Simulation summary

Crystal & Space group & Method & Result \\
\hline
Y6N5 & C2/m & r²SCAN & one-dimensional r.m.s. amplitude of vibration of yttrium atoms at 298 K 0.060 Å; one-dimensional r.m.s. amplitude of vibration of nitrogen atoms at 298 K 0.072 Å \\
CsCeCuS3 & Cmcm & r²SCAN+rVV10 & one-dimensional r.m.s. amplitude of vibration of cesium atoms at 298 K 0.135 Å; one-dimensional r.m.s. amplitude of vibration of cerium atoms at 298 K 0.087 Å; one-dimensional r.m.s. amplitude of vibration of copper atoms at 298 K 0.116 Å; one-dimensional r.m.s. amplitude of vibration of sulfur atoms at 298 K 0.099 Å \\